Computed values

Q: What does r2SCAN meta-GGA give for Fr3RuH7 (Fmm2)?
A: The energy above hull is 0.0 meV/atom, the density is 6.22 g/cm³ and the formation energy with spin-orbit coupling is -0.269 eV/atom.

Q: What does r2SCAN meta-GGA give for PtIr$_2$Hf (P4/mmm)?
A: The bulk modulus is 287 GPa.